Computed values

* Zn5Ba3 (space group P63/mmc): DFT (r2SCAN) ΔEf -0.2 eV atom⁻¹
* TaNbW4Mo2 (space group P-4m2): DFT (r2SCAN) ΔEf -0.1 eV atom⁻¹